DFT results

According to HSE06, C on As's site next to interstitial H in zinc-blende GaAs [F-43m] (remark: shallow levels aren't counted) has an only stable charge of 0 e.